Computed values

| compound | symmetry | method | remark | heat of formation [eV per atom] |
|---|---|---|---|---|
| ScAgGa2 | P4/mmm | DFT (PBEsol) | - | -0.44 |
| KAlS2 | Ama2 | r2SCAN meta-GGA | - | -1.49 |
| AgAuSrSnCl6 | R3 | DFT (PBEsol) | - | -1.12 |
| ZnIn2SnO6 | R-3 | DFT-LDA | doubtful: it includes the strain energy of another functional's geometry | -1.83 |
| Mg2RhAl3 | R-3m | rev-vdW-DF2 | - | -0.41 |
| LaCuPt2Zn2 | Cccm | vdW-DF3-opt1 | - | -0.66 |
| Al3InNP3 | Cm | r2SCAN meta-GGA | - | -0.67 |
| In3GaP2Sb2 | C2/m | PET-OMat-S (machine-learned potential) | - | 0.05 |
| AgMn2TlTe4 | I-42m | SevenNet-l3i5 (machine-learned potential) | - | -0.14 |
| Mg2Rh4ZnSi | P4/mmm | AM05 | doubtful: it includes the strain energy of another functional's geometry | -0.64 |
| Y2CuGa | Fm-3m | PET-OMat-S (machine-learned potential) | - | -0.44 |
| In2Ga3BSb6 | Pmm2 | DFT (PBEsol) | - | 0.08 |